DFT results

Compound & Symmetry & Method & Result \\
\hline
K4Na14Ba9O18 & C2/m & r2SCAN with spin-orbit coupling & r2SCAN spin splitting at the valence band maximum 0.000 meV; VBM k-linear spin-splitting strength (r2SCAN+SOC) 0.00 eV Å; Rashba-like share of the spin pattern at the top of the valence band (r2SCAN meta-GGA) 0.00 %; r2SCAN spin splitting at the conduction band minimum 0.000 meV; coefficient of the k-linear term in the conduction-band-edge spin splitting calculated with r2SCAN 0.00 eV Å \\
orthorhombic Rb$_3$Mg$_2$ZnAs$_3$ & #59 & r2SCAN with spin-orbit coupling & r2SCAN spin splitting at the valence band maximum 0.000 meV; VBM k-linear spin-splitting strength (r2SCAN+SOC) 0.00 eV Å; Rashba-like share of the spin pattern at the top of the valence band (r2SCAN meta-GGA) 0.00 %; r2SCAN spin splitting at the conduction band minimum 0.000 meV; coefficient of the k-linear term in the conduction-band-edge spin splitting calculated with r2SCAN 0.00 eV Å \\
tetragonal Ra$_3$SiO$_5$ & #140 & r2SCAN with spin-orbit coupling & r2SCAN spin splitting at the valence band maximum 0.000 meV; Rashba parameter at the VBM (r2SCAN) 0.00 eV Å; r2SCAN spin splitting at the conduction band minimum 0.000 meV; r²SCAN conduction-band-edge Rashba constant 0.00 eV Å; valley splitting at the valence band maximum (r2SCAN) 0.000 meV \\
trigonal CaBe$_2$As$_2$ & #164 & r2SCAN with spin-orbit coupling & r2SCAN spin splitting at the valence band maximum 0.000 meV; VBM k-linear spin-splitting strength (r2SCAN+SOC) 0.00 eV Å; Rashba-like share of the spin pattern at the top of the valence band (r2SCAN meta-GGA) 0.00 %; r2SCAN spin splitting at the conduction band minimum 0.000 meV; coefficient of the k-linear term in the conduction-band-edge spin splitting calculated with r2SCAN 0.00 eV Å \\
rhombohedral CaCdIn(OH)S$_3$ & #166 & r2SCAN with spin-orbit coupling & r2SCAN spin splitting at the valence band maximum 0.000 meV; VBM k-linear spin-splitting strength (r2SCAN+SOC) 0.00 eV Å; Rashba-like share of the spin pattern at the top of the valence band (r2SCAN meta-GGA) 0.00 %; r2SCAN spin splitting at the conduction band minimum 0.000 meV; coefficient of the k-linear term in the conduction-band-edge spin splitting calculated with r2SCAN 0.00 eV Å \\
triclinic BiSc$_4$IrSb$_4$I$_{30}$ & #1 & r2SCAN with spin-orbit coupling & r2SCAN spin splitting at the valence band maximum 21 meV; VBM k-linear spin-splitting strength (r2SCAN+SOC) 0.14 eV Å; Rashba-like share of the spin pattern at the top of the valence band (r2SCAN meta-GGA) 24 %; r²SCAN VB-edge uniaxial spin fraction 92 %; r2SCAN overall share of valence-band-edge spins along a single axis 88 % \\
Ba24YTh6PaS56 & Amm2 & r2SCAN with spin-orbit coupling & r2SCAN spin splitting at the valence band maximum 0.000 meV; VBM k-linear spin-splitting strength (r2SCAN+SOC) 0.01 eV Å; Rashba-like share of the spin pattern at the top of the valence band (r2SCAN meta-GGA) 0.00 %; r2SCAN spin splitting at the conduction band minimum 1 meV; coefficient of the k-linear term in the conduction-band-edge spin splitting calculated with r2SCAN 0.01 eV Å \\
Sc24GeTe11S24 & Pmmm & r2SCAN with spin-orbit coupling & r2SCAN spin splitting at the valence band maximum 0.000 meV; VBM k-linear spin-splitting strength (r2SCAN+SOC) 0.00 eV Å; Rashba-like share of the spin pattern at the top of the valence band (r2SCAN meta-GGA) 0.00 %; r2SCAN spin splitting at the conduction band minimum 0.000 meV; coefficient of the k-linear term in the conduction-band-edge spin splitting calculated with r2SCAN 0.00 eV Å \\